amorphous WO₃ surface (4.1 OH nm⁻²) representing the native oxide on W compared with the amorphous HfO₂ surface (6.7 OH nm⁻²), initial uptake of MoO2Cl2 after the inhibitor (dimethylamino)trimethylsilane (100 Pa; a layer with a one-molecule gap in each cell wherever it stays), precursor partial pressure 10 Pa by transition-state theory on r2SCAN+rVV10 (no better than guessing on published processes) (remark: this method missed its lab check on sticking probabilities; first steps on ideal surfaces, not a film's selectivity; one patch of a glass that a learned potential made; this approach missed its lab check on selectivity; uptake on oxidised W may be too low) -> log₁₀ of the uptake selectivity ratio, oxidized W over HfO₂, at 250 °C -10.6
Si–O bond cleavage in Si(OH)F₂-OSiH₃ (a cluster model of SiO₂) by NH₂O⁻ in aqueous solution, extra explicit waters: 3, etchant: 1 M, mechanism: associative by ωB97M-V/C-PCM//B3LYP-D4 (remark: this method missed its lab check; the change with temperature is unreliable) -> log10 of the Eyring rate constant per bond (s⁻¹) at 80 °C and 1 M etchant 1.3
near-interface oxygen vacancy in a-Al₂O₃/a-SiO₂, site in the amorphous SiO₂ film, 4.7 Å off interface 1, CN = 2 (Si) by TASK (remark: one site in one model; a lower state of another sort isn't counted; the same calculation in HSE06 missed its lab check) -> disproportionation energy U_eff for 2 D^q → D^(q+1) + D^(q−1), q = +1 -2.50 eV
HfO₂ (amorphous, 6.7 surface OH per nm²), N atom (in C8H25HfN4; bonded to H, 2 C and Hf; donating an H bond to O) of reacted Hf(NMe2)4 (turned into C8H25HfN4 (with H from the slab, on Hf and O)), adsorbate coverage of 0.84 per nm² by PBEsol ΔSCF on r2SCAN+rVV10 geometries (remark: not checked against measurements; one small patch, and a learned potential made the glass; other products may be lower) -> N 1s CLS vs. the N site with one Hf and 2 C as bonded neighbours in gas-phase TDMAHf 1.30 eV
the reaction CCCHCHCC* + O* → CCCHCCC* + OH* on Mo(321) by harmonic transition-state theory on RPBE//rev-vdW-DF2 (remark: a much lower path may exist) -> base-10 logarithm of the per-site forward rate constant in s⁻¹ at 200 °C and unit coverages -11.8, base-10 logarithm of the per-site forward rate constant in s⁻¹ at 300 °C and unit coverages -7.5, base-10 logarithm of the per-site forward rate constant in s⁻¹ at 400 °C and unit coverages -4.4, log10(k_rev/s⁻¹) at 300 °C, per site at unit coverages -0.2
amorphous ternary oxide containing indium and gallium in a mole ratio of 1 to 2, O atom (bonded to 1 In and 2 Ga; to 2 In and 2 Ga without the defect; 3.77 Å from the defect) at an O vacancy holding two H (charge +2; as one H on metal and a hydroxyl; the missing O was bonded to 1 In and 2 Ga; nearest metals Ga at 1.8 Å, In at 2.1 Å, Ga at 2.2 Å, In at 3.3 Å and Ga at 3.6 Å) by r2SCAN (remark: not checked against measurements; a learned potential made the glass; the structure isn't a minimum in HSE06; without the cell's charged background, about 0.2 eV higher per unit of positive charge; with the core hole its sign may differ) -> O 1s XPS binding energy shift (initial-state approximation) referenced to the mean of all O sites in the defect-free film -0.30 eV, initial-state ΔBE(O 1s) vs. the same atom without the defect 0.10 eV
gas-phase dissociative electron attachment e⁻ + MeCHO → CH3CO⁻ + H, parent molecule: acetaldehyde by PBE0-D3(BJ)//ωB97X-D3(BJ) (remark: not checked against measurements) -> 0 K thermochemical threshold energy 3.39 eV
aqueous protolytic equilibrium [CoCl(H₂O)₅]²⁺ ⇄ [CoCl(OH)(H₂O)₄]⁺ + H⁺ by ωB97M-V/SMD//B3LYP-D4 with 12 explicit outer waters plus a DLPNO-CCSD(T) correction found without them (remark: the same calculation in ωB97M-V/SMD missed its lab check; the method's mean absolute error on like measurements is 1.9 log units; a large T1 diagnostic; a species may have a lower form) -> acid dissociation constant (pKa) at 25 °C 4.0
vanadium on W's site beside C on S's site in free-standing monolayer 2H-WS2 by HSE06 (remark: such sites, shapes and spins missed their lab check) -> total magnetic moment (spin only) in charge state +1 2 μB, shortest V–C interatomic distance at charge +1 1.96 Å, Bader (QTAIM) charge of the V atom, q = +1 1.48 e, shortest C–V interatomic distance at charge +1 1.96 Å, Bader (QTAIM) charge of the C atom, q = +1 -0.98 e, total magnetic moment (spin only) in charge state 0 1 μB
gaseous Me-amd⁻, singlet, anion of: the neutral radical of the N,N'-dimethylacetamidinato ligand by ωB97X-D3(BJ) -> zero-point energy 3.479 eV
gas-phase reaction Cu(guan)2 → Cu(guan) + guan, guan: N,N'-diisopropyl-2-dimethylamidoguanidinato by a collision-limit estimate on ωB97M(2)//PBE0-D3(BJ) (remark: not checked against measurements) -> log10 of an upper bound on the high-pressure rate constant in s⁻¹ at 200 °C -8.8, log10 of an upper bound on the high-pressure rate constant in s⁻¹ at 300 °C -3.5, log10 of an upper bound on the high-pressure rate constant in s⁻¹ at 400 °C 0.1
gaseous HfOI2, name: diiodooxohafnium by ωB97X-D3(BJ) -> internuclear separation R(Hf–O) 1.737 Å, Hf–I distance (center to ligand) 2.699 Å, angle subtended at Hf by two I atoms 128 deg, angle I-Hf-O 116 deg